Simulation summary

Si–O bond cleavage in Si(OH)2F-OSiH3 (a cluster model of SiO2) by NH3 in aqueous solution, 3 extra explicit H2O, [etchant] = 1 M, associative pathway | ωB97M-V/SMD//B3LYP-D4 (remark: this method missed its lab check) | gas-phase electronic part of the Gibbs energy barrier at 25 °C 15.1 kJ/mol | continuum solvation part of the Gibbs energy barrier at 25 °C -1.0 kJ/mol | zero-point part of the Gibbs energy barrier at 25 °C 11.0 kJ/mol | thermal enthalpy part of the Gibbs energy barrier at 25 °C -11.0 kJ/mol | entropic (-TΔS) part of the Gibbs energy barrier at 25 °C 78.6 kJ/mol
reaction Ni(acac)2* → Ni(acac)* + acac* on Ni/Si-terminated NiSi(111), acac: acetylacetonate | harmonic transition-state theory on rev-vdW-DF2 (remark: this method missed its lab check on barriers; DFT didn't follow the whole path) | log10 of the backward rate constant in s⁻¹ (300 °C, per site at unit coverages) -10.7 | log10 of the reaction probability per collision from the gas (300 °C) 0.0